PBE0-D3(BJ)//ωB97X-D3(BJ) predicts that gaseous SiF3(acac) (name: (acetylacetonato)trifluorosilane) (remark: not checked against measurements) has a vertical ionization energy of 9.94 eV, an adiabatic ionization energy (the cation is rearranged) of 9.26 eV, a vertical electron affinity of 0.81 eV, an adiabatic electron affinity of 1.25 eV and an anion vertical detachment energy of 1.66 eV.
CCSD(T)//ωB97X-D3(BJ) gives gaseous TaCl4I (name: tetrachloroiodotantalum) (remark: not checked against measurements) a vertical ionization energy of 9.89 eV, an adiabatic ionization energy of 9.19 eV and an adiabatic electron affinity of 2.74 eV.
r²SCAN-D4//ωB97X-D3(BJ) predicts that gaseous ScCl3(OH2) (name: aquatrichloroscandium) (remark: not checked against measurements) has a vertical ionization energy of 10.33 eV, an adiabatic ionization energy of 9.97 eV, a vertical electron affinity of 0.68 eV, an adiabatic electron affinity of 0.98 eV and an anion vertical detachment energy of 1.71 eV.
r²SCAN-D4//ωB97X-D3(BJ) predicts that gaseous RhCp(PMe3) (name: (cyclopentadienyl)(trimethylphosphine)rhodium) (remark: not checked against measurements; a ground state's spin is unsure) has a vertical ionization energy of 5.97 eV, an adiabatic ionization energy of 5.67 eV, a vertical electron affinity of 0.41 eV and an adiabatic electron affinity of 0.78 eV.
r²SCAN-D4//ωB97X-D3(BJ) predicts that gaseous W(O)H (name: hydridooxotungsten) (remark: not checked against measurements) has a vertical ionization energy of 8.42 eV, an adiabatic ionization energy of 7.93 eV, a vertical electron affinity of 1.25 eV, an adiabatic electron affinity of 1.27 eV and an anion vertical detachment energy of 1.28 eV.
B2GP-PLYP-D3(BJ)//ωB97X-D3(BJ) gives gaseous Ti(O)H (name: hydridooxotitanium) (remark: not checked against measurements) a vertical ionization energy of 7.77 eV, an adiabatic ionization energy of 7.45 eV, a vertical electron affinity of 0.97 eV, an adiabatic electron affinity of 1.07 eV and an anion vertical detachment energy of 1.07 eV.
PBE0-D3(BJ)//ωB97X-D3(BJ) predicts that gaseous RhCp(C4H6) (name: (butadiene)(cyclopentadienyl)rhodium) (remark: not checked against measurements) has a vertical ionization energy of 7.18 eV and an adiabatic ionization energy of 6.73 eV.
B2GP-PLYP-D3(BJ)//ωB97X-D3(BJ) predicts that gaseous AlMe2(NMe3) (name: dimethyl(trimethylamine)aluminium) (remark: not checked against measurements) has a vertical ionization energy of 5.58 eV, an adiabatic ionization energy of 4.58 eV, an adiabatic electron affinity of 0.04 eV and an anion vertical detachment energy of 0.60 eV.
CCSD(T)//ωB97X-D3(BJ) gives gaseous Ru(CO)2(CNMe) (name: dicarbonyl(methyl isocyanide)ruthenium) (remark: not checked against measurements) a vertical ionization energy of 6.72 eV, an adiabatic ionization energy of 6.63 eV, a vertical electron affinity of 0.78 eV, an adiabatic electron affinity of 1.22 eV and an anion vertical detachment energy of 1.87 eV.
CCSD(T)//ωB97X-D3(BJ) gives gaseous ReI2 (name: rhenium diiodide) (remark: not checked against measurements) a vertical ionization energy of 8.41 eV, an adiabatic ionization energy of 8.42 eV and an adiabatic electron affinity of 2.36 eV.
PBE0-D3(BJ)//ωB97X-D3(BJ) gives gaseous RhOBr2 (name: dibromooxorhodium) (remark: not checked against measurements) a vertical ionization energy of 9.88 eV, an adiabatic ionization energy of 9.83 eV, a vertical electron affinity of 2.85 eV, an adiabatic electron affinity of 3.42 eV and an anion vertical detachment energy of 4.02 eV.
B2GP-PLYP-D3(BJ)//ωB97X-D3(BJ) gives gaseous GeHEt2 (name: diethylhydridogermanium) (remark: not checked against measurements) a vertical ionization energy of 7.40 eV, an adiabatic ionization energy of 6.51 eV, a vertical electron affinity of 0.61 eV, an adiabatic electron affinity of 1.27 eV and an anion vertical detachment energy of 1.77 eV.
ωB97M-V//ωB97X-D3(BJ) gives gaseous Ir(N2) (name: (dinitrogen)iridium) (remark: not checked against measurements) a vertical ionization energy of 8.14 eV and an adiabatic ionization energy of 8.02 eV.
CCSD(T)//ωB97X-D3(BJ) predicts that gaseous PbI3 (name: lead triiodide) (remark: not checked against measurements) has a vertical ionization energy of 8.30 eV, an adiabatic ionization energy (the cation is rearranged) of 7.69 eV and an adiabatic electron affinity of 4.32 eV.
B2GP-PLYP-D3(BJ)//ωB97X-D3(BJ) gives gaseous NiOCl (name: chlorooxonickel) (remark: not checked against measurements) a vertical ionization energy of 10.60 eV, a vertical electron affinity of 3.69 eV, an adiabatic electron affinity of 3.67 eV and an anion vertical detachment energy of 3.73 eV.
PBE0-D3(BJ)//ωB97X-D3(BJ) gives gaseous Te(OMe)2 (name: dimethoxotellurium) (remark: not checked against measurements) a vertical ionization energy of 8.16 eV, an adiabatic ionization energy of 7.87 eV, an adiabatic electron affinity of 1.25 eV and an anion vertical detachment energy of 2.62 eV.